DFT results

Within r²SCAN+D4, a 2D sheet of Te2Se (R3m, no. 160) (2 monolayers) (remark: doubtful) is found to have a valence band maximum below the vacuum level of 5.85 eV.
Within HSEsol, an In3P2As(10-10) slab (P6_3mc, no. 186) (film 10.9 angstroms in thickness) is found to have a valence band maximum below the vacuum level of 5.40 eV.
Within r²SCAN+D3(BJ), a Mg2Zn3S4Se(100) slab (I-4m2, no. 119) (film 3.9 angstroms in thickness) is found to have a valence band maximum below the vacuum level of 6.43 eV.
Within r²SCAN+rVV10, a BaYNO(110) slab (Pca2_1, no. 29) (film 10.9 angstroms in thickness) is found to have a valence band maximum below the vacuum level of 2.14 eV.
a Ba2Zn2O2SeTe(11-20) slab (P3m1, no. 156) (film 4.2 angstroms in thickness) was studied in HISS+SOC, where its valence band maximum below the vacuum level equals 5.14 eV.
Within HSE06+D3(BJ), a sheet of Bi4Sb2SeTe8 (Cm) (1 layer) (remark: doubtful) is found to have a valence band maximum below the vacuum level of 5.58 eV.
Within HSE06+D3, a sheet of H2P2ZrO6 (P-3) (1 layer) is found to have a valence band maximum below the vacuum level of 7.77 eV.
an Al2WO6(11-20) slab (P-31m, no. 162) (film 7.2 angstroms in thickness) was studied in r2SCAN (remark: doubtful: the cell's symmetry or starting geometry may have kept it from a lower structure), where its valence band maximum below the vacuum level equals 7.38 eV.
Within HISS, a MgCd2O3(010) slab (Cc, no. 9) (film 15.6 angstroms in thickness) is found to have a valence band maximum below the vacuum level of 6.97 eV.
a SrCuMnTe3(010) slab (P2_1/m, no. 11) (film 4.1 angstroms in thickness) was studied in HSE06, where its valence band maximum below the vacuum level equals 5.46 eV.
Within HSE06, a Na2AgCl3(100) slab (Immm, no. 71) (film 7.9 angstroms in thickness) is found to have a valence band maximum below the vacuum level of 6.57 eV.
Within rVV10, a 2D sheet of PtSSe (C2/m, no. 12) (1-layer slab) is found to have a valence band maximum below the vacuum level of 6.04 eV.
Within r2SCAN, an ordered BaSe0.5Te0.5(010) slab (Pmmn, no. 59) (film 10.2 angstroms in thickness) is found to have a valence band maximum below the vacuum level of 4.33 eV.
A 2D sheet of ScInTe3 (Cmc2_1, no. 36) (1-layer slab) was studied in r²SCAN+rVV10, where its valence band maximum below the vacuum level equals 5.45 eV.
Within HSE06, the (110) surface plane of manganese gallate (MnGa2O4) (C2/m, no. 12) (film 11.5 angstroms in thickness) (remark: not the ground state) is found to have a valence band maximum below the vacuum level of 5.72 eV.
The (001) surface of SiSn (Pnnm) (10.6 Å film, hydrogen-capped) was studied in HSEsol, where its valence band maximum below the vacuum level equals 5.00 eV.
Within WC, an ordered Cd0.2Zn0.8Te(100) slab (I-4, no. 82) (film 14.6 angstroms in thickness) is found to have a valence band maximum below the vacuum level of 5.13 eV.
Within HSE06, the (110) surface of RbTlS (C2/m) (12.6 Å film) is found to have a valence band maximum below the vacuum level of 3.98 eV.
an In3Ga2AsSb4(100) slab (Imm2, no. 44) (film 8.9 angstroms in thickness) was studied in r²SCAN+D4, where its valence band maximum below the vacuum level equals 4.73 eV.
Within r2SCAN, a (11-20)-oriented slab of FrLuSe2 (approximately 8 Å thick, indexed in the ordered unit cell, with Rb on the outermost Fr sites) is found to have a valence band maximum below the vacuum level of 4.53 eV.
Within HISS, a 2D sheet of V2CdCl6 (C2/m, no. 12) (1-layer slab) (remark: not the ground state) is found to have a valence band maximum below the vacuum level of 7.39 eV.
Within HSE06, a Ba2PbF6(100) slab (Immm, no. 71) (film 8.6 angstroms in thickness) is found to have a valence band maximum below the vacuum level of 6.85 eV.
Within HSE12s, a 2D sheet of ordered HfSe1.2Te0.8 (Cm, no. 8) (1-layer slab) (remark: doubtful: this k-mesh is coarse for a metal) is found to have a valence band maximum below the vacuum level of 5.27 eV.
an ordered Ga0.4Al0.6N(110) slab (I4/mmm, no. 139) (film 8.2 angstroms in thickness) was studied in optPBE-vdW, where its valence band maximum below the vacuum level equals 4.76 eV.